DFT results

| formula | space group | system | method | density of states within about 0.2 eV of the Fermi level [states/eV per atom] |
|---|---|---|---|---|
| GaAl2PAs2 | Immm | (100) surface plane, d_slab = 7.2 Å | vdW-DF-cx | 0.280 |
| Ta2WAl | P4/mmm | (110) surface plane, d_slab = 9.4 Å | DFT (PBEsol) | 0.751 |
| TiB | Cmcm | (100) surface, 4.9 Å film | HSE06 hybrid DFT | 0.524 |
| Ba5Zn4Ga | P4/mmm | (110) surface, 11.3 Å film | HISS | 0.705 |